Calculated properties

bare silicon (001) wafer surface, 2×1 reconstructed, reaction S (adatom) + Si (top layer) → S (top layer) + Si (adatom) (an adatom's exchange into the top layer), 2.36 nm² cell | HSE06-D3(BJ)//r²SCAN+rVV10 (remark: not checked against measurements; a bare dimer is flat rather than buckled in some state; its electronic state is in doubt) | activation barrier 2.05 eV | reverse barrier 0.80 eV
MoBr<sub>4</sub>(g) + 2 CH<sub>3</sub>OH(g) → Mo(s) + 2 HCHO(g) + 4 HBr(g) | CCSD(T) with measured sublimation enthalpies | reaction enthalpy at 298 K 1.76 eV
a-InGaZnO<sub>4</sub> cooled at a rate of 270 × 10¹² K/s, O atom (neighbours Ga at 1.88 Å (which has 4 O), In at 2.18 Å (6 O), In at 2.26 Å (5 O), In at 2.29 Å (5 O); 2.72 Å from the defect) at an O vacancy (charge 0; the missing O was bonded to 2 In and 2 Zn; nearest metals Zn at 1.5 Å, Zn at 1.9 Å, In at 1.9 Å, In at 2.4 Å and Ga at 3.5 Å) | HSE06 ΔSCF on r²SCAN geometries (remark: not checked against measurements; a learned potential made the glass) | core-level O 1s binding-energy shift (relative to its element's mean in the defect-free film) 0.06 eV
a-In–Ga–Zn–O with cation ratio In:Ga:Zn = 1:1:2, In atom (neighbours O at 2.08, 2.09, 2.14, 2.22 and 2.23 Å; nearest metal Zn at 3.04 Å; 4.62 Å from the defect) at an O vacancy holding two H (charge +1; as H2; the missing O was bonded to 2 In and 2 Zn; nearest metals In at 2.1 Å, Zn at 2.3 Å, In at 2.6 Å, Zn at 3.0 Å and Ga at 3.4 Å) | r2SCAN (remark: not checked against measurements; a learned potential made the glass; it may ionize in a larger cell; this method's Ga and In couplings were 30 to 70% too small in two measured radicals; the isotropic part lacks core polarization; this form is never the stable one in HSE06) | isotropic ¹¹⁵In hyperfine coupling 116 MHz | principal ¹¹⁵In hyperfine value (smallest in size) 115 MHz | principal ¹¹⁵In hyperfine value (middle in size) 116 MHz | principal ¹¹⁵In hyperfine value (largest in size) 117 MHz
2L InSe in the parallel AbbA BccB structure, at -2% biaxial strain, sites lettered from the bottom, anions in capitals | HSE06 on r²SCAN+rVV10 geometries (remark: not checked against measurements) | calculated band gap 2.25 eV
the gas-phase dissociative electron attachment e⁻ + GeMe(NH2)2 → GeMe(NH2)⁻ + NH2 | r²SCAN-D4//ωB97X-D3(BJ) (remark: not checked against measurements) | thermochemical threshold energy at 0 K 1.82 eV
zinc-blende GaAs (F-43m), C on As's site, charge -1, no free-carrier scattering, 1e20 defects/cm³ | HSE06 (partly with r²SCAN force constants) + T-matrix and Boltzmann transport (remark: the same calculation in r2SCAN missed its lab check on dopants that give free carriers; the defect's scattering is probably a little low) | mean phonon-defect scattering rate from the force-constant change alone (0.5 THz) 0.0029 ns⁻¹ | mean phonon-defect scattering rate from the force-constant change alone (1 THz) 0.090 ns⁻¹ | mean phonon-defect scattering rate from the force-constant change alone (1.5 THz) 0.97 ns⁻¹ | mean phonon-defect scattering rate from the force-constant change alone (2 THz) 9.1 ns⁻¹ | mean phonon-defect scattering rate from the force-constant change alone (3 THz) 68 ns⁻¹ | mean phonon-defect scattering rate from the force-constant change alone (4 THz) 25 ns⁻¹
Ce-doped InGaZnO<sub>4</sub> (R3m, 25% of In sites substituted, 3.1×10²¹ cm⁻³), crystal with Ga and Zn in separate layers, periodic array of neutral dopants, at the undoped r2SCAN lattice, no spin-orbit coupling | r2SCAN (remark: the same calculation in HSE06 missed its lab check; dopant states pin the Fermi level, so the carrier count is an estimate) | optical effective mass along c (undoped host with as many electrons in rigid bands) 0.377 m_e | optical effective mass perpendicular to c (undoped host with as many electrons in rigid bands) 0.373 m_e
otherwise hydrogen-saturated 2×1 silicon (001) surface, band of the antisymmetric As-H stretch of AsH2 bonded to Ge (one mode per cell) at the reacting site after the step AsH3(g) → AsH2* + H* (at the two atoms of one dimer (bare Ge and bare Ge)), 2.4 nm² cell | rev-vdW-DF2 (remark: not checked against measurements; the product may have lower forms) | infrared intensity (per cell, field normal to the surface) 4.7 km/mol
amorphous Al<sub>2</sub>O<sub>3</sub> with 7.2×10¹⁴ OH/cm², Mo(CO)6 adsorbed on a full inhibitor layer of (dimethylamino)dimethyl(octyl)silane (bound by SiMe2(nOct)(NMe2) + H* → SiC10H23* + C2H7N; 2.7 per nm²), 1.11 nm² cell | rev-vdW-DF2//r²SCAN+rVV10 (remark: not checked against measurements; one patch of a glass that a learned potential made; the slab has a lower form) | molecular adsorption energy (negative if bound) -0.71 eV
2H-MoS<sub>2</sub>, iodine substitutional on sulfur | r²SCAN+rVV10 with HSE06 band edges (remark: this method missed its lab check) | transition level above valence band (+1/0) 1.06 eV | transition level below conduction band (+1/0) 0.42 eV | transition level above valence band (0/-1) 1.35 eV | transition level below conduction band (0/-1) 0.13 eV
neutral Fe atom interacting with a neutral Y atom in vacuum, lowest electronic state found, relative to the separate atoms | scalar-relativistic r²SCAN (remark: not checked against measurements) | interaction energy (2 Å apart) -1.932 eV
a free-standing (112) film of 8 cation layers cut from tetragonal (P42/nmc) HfO2, indexed on a 3.6 × 3.6 × 5.2 Å cell, with 3 H2O taken up on each face per 36 Å² cell | PBEsol on r²SCAN+rVV10 geometries (remark: not checked against measurements; it may have no barrier to the lower form; only metastable) | energy relative to the bulk monoclinic (P21/c) phase and free H2O at 0 K 69.9 meV per cation
InPtLa (P-62m), r2SCAN structure | r²SCAN + SOC + Boltzmann transport with a constant mean free path (remark: the same calculation in r2SCAN missed its lab check) | ordinary weak-field Hall coefficient at 295 K (negative if electron-like) (field along a) 2.03 ×10⁻¹⁰ m³/C | ordinary weak-field Hall coefficient at 295 K (negative if electron-like) (field along c) 6.73 ×10⁻¹⁰ m³/C | ordinary weak-field Hall coefficient at 295 K (negative if electron-like) (averaged over directions) 3.59 ×10⁻¹⁰ m³/C
W(110) (clean) vs. a-SiO<sub>2</sub> (4.1 OH nm⁻²), initial uptake of (cyclopentadienyl)trimethoxohafnium after the inhibitor bis(dimethylamino)dimethylsilane (100 Pa; a full layer wherever it stays), precursor at 10 Pa | transition-state theory on r²SCAN+rVV10 (no better than guessing on published processes) (remark: this method missed its lab check on sticking probabilities; first steps on ideal surfaces, not a film's selectivity; one patch of a glass that a learned potential made; the slab has a lower form; this approach missed its lab check on selectivity; uptake on SiO2 is rough; uptake on W(110) is rough) | log10 of the uptake rate on W(110) over that on SiO2 (150 °C) -9.0 | log10 of the uptake rate on W(110) over that on SiO2 (250 °C) -7.6 | log10 of the uptake rate on W(110) over that on SiO2 (350 °C) -6.5
neutral Al atom interacting with a neutral Cl atom in vacuum, lowest electronic state found, head-on collision, by centre-of-mass energy | scalar-relativistic LDA (remark: not checked against measurements) | distance of closest approach (at 1000 eV) 0.4118 Å | distance of closest approach (at 3000 eV) 0.2487 Å
Mn5Si3-type Zr<sub>5</sub>Si<sub>3</sub> (P6<sub>3</sub>/mcm) | RPBE//rev-vdW-DF2 (remark: not checked against measurements) | harmonic free energy of formation at 200 °C -0.794 eV/atom | harmonic free energy of formation at 300 °C -0.790 eV/atom | harmonic free energy of formation at 400 °C -0.786 eV/atom
6-cation-layer free-standing (10-10) slab of hexagonal wurtzite AlN (P63mc), 3×2 cell, bare | r²SCAN+rVV10 (remark: not checked against measurements; the k-mesh can miss a band edge) | ionisation energy (mean of both faces) 5.85 eV | electron affinity (mean of both faces) 2.64 eV | calculated band gap (counting any surface states) 3.21 eV
an isolated pair of neutral Xe and La atoms, lowest electronic state found, spin-unrestricted | scalar-relativistic r²SCAN | net number of unpaired spins (3.5 Å apart) 3 | net number of unpaired spins (3.75 Å apart) 3
BH3 adsorbed on Si0.5Ge0.5(100)-(2×1), with one H on each dimer atom, coverage 0.82 per nm², intact | r²SCAN+rVV10 (remark: not checked against measurements; one random arrangement of the alloy; counts from the monomer, though the vapour can be largely dimers) | adsorption energy (negative if bound) -0.89 eV
gaseous MoCl(OMe), name: chloro(methoxo)molybdenum | binary-encounter-Bethe (BEB) theory on Hartree-Fock orbitals with an ωB97M-V threshold (remark: not checked against measurements; Hartree-Fock's electronic state may differ from DFT's) | peak total electron-impact ionization cross section 12.3 Å² | electron energy at the peak of the ionization cross section 76 eV
amorphous Ta<sub>2</sub>O<sub>5</sub> with 4.7×10¹⁴ OH/cm², reaction [C2H5O]* + HfCl4 → Cl* + [C2H5O]HfCl3 at a full inhibitor layer of ethanol (bound by EtOH + OH* → C2H5O* + H2O; 4.7 per nm²), 1.27 nm² cell | optB88-vdW//r²SCAN+rVV10 (remark: not checked against measurements; from a constrained structure, not a true saddle; one patch of a glass that a learned potential made; the products lie above the transition state; the slab has a lower form; the top may be a constrained point on the way into the layer) | transition-state energy (relative to the separated reactants) -0.39 eV
gaseous Co(dmap)2, dmap: 1-dimethylamino-2-propoxo | PBE0-D3(BJ) | energy of the quartet relative to the doublet 11.3 kJ/mol
β-Si3N4 (P63/m), B on Si's site next to B on Si's site, charge -1, spin 1/2, about Cs symmetry, nucleus: Si with 4 N at 1.73 to 1.76 Å, 3.28 Å from the atom with the most spin, mean of 4 alike | r²SCAN on HSE06 geometries | net spin on the atom (in its Voronoi cell) 0.000 electrons
8-formula-unit SrTiO<sub>3</sub> perovskite supercell with 6 Hf substituted for Ti, one quasi-random cell, stress-free, space group P21 | r²SCAN+rVV10 (remark: not checked against measurements) | effective coordination number of Hf 6 | largest displacement of Hf from its ideal site 0.02 Å | mean bond length of Ti 1.954 Å | shortest bond of Ti 1.845 Å | effective coordination number of Ti 5.5 | largest displacement of Ti from its ideal site 0.13 Å
neutral Ga atom interacting with a neutral Sr atom in vacuum, lowest electronic state found, relative to the separate atoms | scalar-relativistic PBE0 (remark: not checked against measurements) | interaction energy (0.25 Å apart) 11898.8 eV | interaction energy (0.3 Å apart) 7638.1 eV | interaction energy (0.35 Å apart) 5121.4 eV | interaction energy (0.4 Å apart) 3579.6 eV | interaction energy (0.45 Å apart) 2550.1 eV | interaction energy (0.5 Å apart) 1868.0 eV
initially clean, siloxane-terminated α-quartz SiO<sub>2</sub>(0001) surface after adsorption of 1.4 HF molecules per nm², 1.44 nm² cell | HSE06//r²SCAN+rVV10 (remark: a rebuilt layer, which a real surface needn't reach) | highest occupied level of the slab's upper half (relative to vacuum) -9.49 eV | lowest unoccupied level of the slab's upper half (relative to vacuum) -1.46 eV
bare, unpassivated NiSi(010) (space group No. 62, Pnma setting, b shortest), C atom (bonded to 2 F, and to 2 Si of the surface) of intact adsorbed CF2, coverage 0.89 per nm² | PBEsol ΔSCF on r²SCAN+rVV10 geometries (remark: not checked against measurements; the thin slab distorts; the surface is metastable, as it has a lower form; at best metastable, as a reacted form is lower; a bond of the surface opens) | core-level C 1s binding-energy shift (relative to C bonded to 2 F in gaseous CF2, after adding the adsorbate-free surface's work function) -6.33 eV
BaPt (P63/mmc), r2SCAN structure | r²SCAN + SOC | mean Fermi velocity 5.06 ×10⁵ m/s
a-In–Ga–Zn–O with cation ratio In:Ga:Zn = 1:4:1, In atom (neighbours O at 2.09, 2.09, 2.12, 2.21 and 2.30 Å; nearest metal Ga at 3.11 Å; 4.92 Å from the defect) at an O vacancy (charge +1; the missing O was bonded to 3 Ga and 1 Zn; nearest metals Ga at 1.7 Å, Ga at 2.0 Å, Ga at 2.4 Å, Zn at 2.6 Å and Ga at 3.6 Å) | LAK on r²SCAN geometries (remark: not checked against measurements; a learned potential made the glass; the isotropic part lacks core polarization; this form is never the stable one in HSE06) | isotropic ¹¹⁵In hyperfine coupling 121 MHz | principal ¹¹⁵In hyperfine value (smallest in size) 118 MHz | principal ¹¹⁵In hyperfine value (middle in size) 119 MHz | principal ¹¹⁵In hyperfine value (largest in size) 126 MHz
AuMg<sub>3</sub> (P6<sub>3</sub>cm), r2SCAN structure | r²SCAN + Boltzmann transport with a constant mean free path (remark: not checked against measurements) | transverse orbital magnetoresistance Δρ/ρ (averaged over three axes, with field times mean free path at 100 T nm) 8.5 % | transverse orbital magnetoresistance Δρ/ρ (averaged over three axes, with field times mean free path at 1000 T nm) 110 % | longitudinal orbital magnetoresistance Δρ/ρ (averaged over three axes, with field times mean free path at 100 T nm) 4.7 % | longitudinal orbital magnetoresistance Δρ/ρ (averaged over three axes, with field times mean free path at 1000 T nm) 40 %
zb-Ga<sub>0.75</sub>Sc<sub>0.25</sub>N:La with La on 12.5% of cation sites, stress-free, one quasi-random Ga30Sc12La6N48 cell | r2SCAN (remark: not checked against measurements) | lattice constant a 4.720 Å